crystal; symmetry; system; method; remark; result
PrCO; C2/m, No. 12; -; Meep, on r²SCAN with the gap of HSE06; -; "wire grid polariser extinction ratio (ER) at 193 nm 44.5 dB; WGP transmittance T at λ = 193 nm 14 %"
ReCr8; I4/mmm, No. 139; double counting: fixed, kelvin: 600, wavelength: 250; r²SCAN+DMFT at 600 K with a fixed double counting; -; "PM-phase bandgap Eg in the DMFT calculation of optical spectra 0.0 eV; R(250 nm) from DMFT 66 %"
kravtsovite (Ag2PdS); -; -; HSE06 hybrid DFT; -; atomic volume 18 A^3/atom
Ag2TeO3; P21/c; -; HSE06 with spin-orbit coupling where it matters, at 300 K; -; HSE06 hole DOS mass 2.77 m_0
ReTm3; Pnma, No. 62; -; r2SCAN meta-GGA; 4f moments left out; magnetic moment 0.0 μB per atom
Ga4Sr3O9; Cmm2, No. 35; (131) surface; r2SCAN meta-GGA; may be polar; surface energy γ 1.1 J m-2
KTeCl5; Cc, No. 9; -; r2SCAN meta-GGA; -; calculated bandgap energy 3.0 eV
ScCd2SbO6; P2_1/c, No. 14; temperature: 300, mass of: Cd, mass: 40.1; Boltzmann equation in r²SCAN, with Cd's mass set to 40.1; -; "share of κ_lat due to interband phonon tunnelling at room temperature (r2SCAN, Boltzmann equation, mass substitution on one element) 12.99 %; Γ_4ph/Γ_total of heat-carrying phonons at room temperature (r2SCAN, BTE, mass of one element changed) 14.2 %; κ-weighted median phonon MFP at room temperature with mass substitution on one element (Boltzmann transport, r2SCAN meta-GGA) 36.9 nm; lattice thermal conductivity along the a axis at room temperature from the Boltzmann transport equation in r2SCAN with the atomic mass of one element changed 5.05 W/m-K; κl,b (300 K, BTE, r2SCAN, mass substitution on one element) 4.26 W/m-K; lattice thermal conductivity along the c axis at room temperature (BTE, r2SCAN, one element's mass modified) 5.24 W/m-K"
AlSiP; R3m, No. 160; temperature: 300, mass of: P, mass: 74.9; Boltzmann equation in r²SCAN, with P's mass set to 74.9; -; "share of κ_lat due to interband phonon tunnelling at room temperature (r2SCAN, Boltzmann equation, mass substitution on one element) 0.10 %; Γ_4ph/Γ_total of heat-carrying phonons at room temperature (r2SCAN, BTE, mass of one element changed) 8.2 %; κ-weighted median phonon MFP at room temperature with mass substitution on one element (Boltzmann transport, r2SCAN meta-GGA) 327.5 nm; lattice thermal conductivity along the a axis at room temperature from the Boltzmann transport equation in r2SCAN with the atomic mass of one element changed 76.80 W/m-K; κl,b (300 K, BTE, r2SCAN, mass substitution on one element) 76.80 W/m-K; lattice thermal conductivity along the c axis at room temperature (BTE, r2SCAN, one element's mass modified) 47.42 W/m-K"
β-ditantalum nitride; -; -; the Boltzmann equation for a metal (on r²SCAN's electron-phonon coupling, with PBEsol's spin-orbit correction); -; "electron mean free path λ at room temperature (r2SCAN, with any SOC correction) 5.4 nm; ρph(300 K) from r2SCAN with any SOC correction 32.83 uOhm cm; ρ(300 K) for 8 nm × 8 nm wire (r2SCAN, SOC-corrected where applicable) 29.3 uOhm cm; Drude scattering time τ at room temperature 9.9 fs; resistivity anisotropy ρ_max/ρ_min (r2SCAN, with any spin-orbit correction) 2.26; ρph(300 K) along the best-conducting direction (r2SCAN, SOC-corrected where applicable) 20.62 uOhm cm"
CaFe3Si4O12; C2; -; r²SCAN+U; -; magnetic moment 0.0 μB per atom
Bi3Lu3Sr2Ba4O18; Cm, No. 8; -; r2SCAN meta-GGA; without LO-TO splitting; top zone-centre optical mode 686 cm^-1
LuCuO2; R-3m; temperature: 300, mass of: Lu, mass: 69.7; Boltzmann equation in r²SCAN+U, with Lu's mass set to 69.7; -; "average lattice thermal conductivity at room temperature (BTE, r2SCAN+U) with the atomic mass of one element changed 22.37 W/m-K; lattice thermal conductivity along the most conductive direction at room temperature from the Boltzmann transport equation (r2SCAN+U, atomic mass of one element changed) 26.19 W/m-K; κ_lat along the lowest-conductivity axis (T = 300 K, BTE, r²SCAN+U, mass of one atomic species changed) 20.45 W/m-K; max/min anisotropy of κ_lat at room temperature from the r2SCAN+U phonon BTE with mass substitution on one element 1.28; average κL without isotope scattering at room temperature (r2SCAN+U BTE, one element's mass changed) 22.89 W/m-K; mean fractional linewidth ⟨Γ/ω⟩ at room temperature from the phonon BTE (r2SCAN+U, one element assigned a different mass) 1.40 %"
thenardite (sodium sulfate); -; -; HSE06 with spin-orbit coupling; -; calculated bandgap energy 7.2 eV
monoclinic barium bismuthate; C2/m, No. 12; (201) surface; r²SCAN+rVV10; -; surface energy γ 0.8 J m-2
CeCaLi2F8; I-4, No. 82; -; r²SCAN+rVV10; -; "density 3.96 g/cm³; energy above the convex hull of competing phases -17 meV per atom; cohesive energy (E_coh) 5.24 eV per atom"
SnMnF6; R-3, No. 148; -; r²SCAN+rVV10; -; ΔHf -2.8 eV per atom
NbRbTeO6; Imma, No. 74; (101) surface; r2SCAN meta-GGA; perhaps lowered by a distortion; surface energy γ 1.1 J m-2
TiNiF6; R-3, No. 148; -; r²SCAN+U, Reuss's bound at 300 K; -; B_Reuss at room temperature at the r2SCAN+U level 14.4 GPa
Pb4Tm10C3; I4/mmm, No. 139; -; Meep, on r²SCAN; -; "extinction ratio of the wire grid at 193 nm 11.4 dB; wire-grid polarizer transmittance at 193 nm 27 %"
AgV2N; P6_3/mmc, No. 194; -; r2SCAN meta-GGA; -; atomic volume 12 A^3/atom
RhSrP; P2_1/c, No. 14; -; r²SCAN+rVV10; -; magnetic moment 0.0 μB per atom
MgGaVO4; P4122; -; r²SCAN+U; -; "density 4.81 g/cm³; energy above the convex hull of competing phases -11 meV per atom"
Al2ZnAu2; Pmmn, No. 59; (011) surface; r2SCAN meta-GGA; perhaps lowered by a distortion; surface energy γ 1.0 J m-2
Cd4RbP3; P4/mmm, No. 123; -; Boltzmann equation in r²SCAN+rVV10; -; "Wigner coherence term as a fraction of the total lattice thermal conductivity at room temperature (r2SCAN, Boltzmann transport) 11.55 %; ratio of κL in the most conductive direction to that in the least conductive at room temperature (Boltzmann transport, r²SCAN) 3.06; r2SCAN BTE phonon thermal conductivity κph in the direction of poorest heat conduction at room temperature 0.52 W/m-K; mean relative phonon linewidth at room temperature (BTE, r2SCAN) 4.90 %; Tr(κL)/3 at room temperature from DFT (r2SCAN) and the Boltzmann transport equation 1.23 W/m-K"
AgPN2; I-42d, No. 122; -; r²SCAN+rVV10; -; "shear modulus 88 GPa; E 231 GPa"
Au2MnAl; Fm-3m; (331) surface; r2SCAN meta-GGA; -; surface energy γ 1.1 J m-2
Cd3PI3; Pm; -; r2SCAN meta-GGA; -; "density 4.84 g/cm³; energy above the convex hull of competing phases -6 meV per atom; cohesive energy (E_coh) 2.03 eV per atom"
GaNdSrO4; I4mm, No. 107; -; r2SCAN meta-GGA; -; atomic volume 13 A^3/atom
ordered Mg0.5Cd0.5GeP2; I-4, No. 82; temperature: 300, mass of: Mg, mass: 112.4; Boltzmann equation in the hybrid HSE06, with Mg's mass set to 112.4; -; "orientationally averaged κph at room temperature from the BTE with HSE06 force constants and an artificial mass for one element 16.57 W/m-K; phonon thermal conductivity κph in the best heat-conducting direction at room temperature from HSE06 Boltzmann transport, with the mass of one atomic species altered 16.69 W/m-K; HSE06 Boltzmann-transport lattice thermal conductivity κl along the poorest-conducting direction at room temperature after mass substitution on one element 16.32 W/m-K; ratio of maximum to minimum directional lattice thermal conductivity at room temperature from the Boltzmann transport equation with HSE06 and a modified atomic mass for one element 1.02; average isotopically pure lattice thermal conductivity at room temperature (BTE, HSE06, atomic mass of one element changed) 17.59 W/m-K; average phonon linewidth-to-frequency ratio at room temperature from the HSE06 Boltzmann transport equation with the mass of one element altered 0.67 %"
Ga5Mn2Ti; I4/mmm, No. 139; -; r2SCAN meta-GGA; -; "maximum atomic magnetic moment μ_max 3.14 Bohr magnetons; saturation magnetization 0.59 T; magnitude of the spin polarization at the Fermi level 20 %; E(lowest non-FM order) − E(FM) 14 meV per magnetic atom"
MoZr4N4; I4/m, No. 87; (310) surface; r2SCAN meta-GGA; -; work function φ 2.6 eV